Computed values

Compound, Symmetry, Case, Functional, Result
NbTa2C3, "P-3m1, no. 164", -, GGA-PBEsol, density of states within about 0.2 eV of the Fermi energy 0.312 states/eV per atom
HgCd2SeTe2(11-20), "P3m1, no. 156", 4.5-Å-thick slab, HSE, theoretical E_gap 2.36 eV
NiAs-type MgTe(10-10), "P63/mmc, no. 194", 14.7-Å-thick slab, DFT-LDA, surface energy 0.57 J/m²
TiZrN(100), "Pmn21, no. 31", 4.8-Å-thick slab, GGA-PBEsol, WF 2.89 eV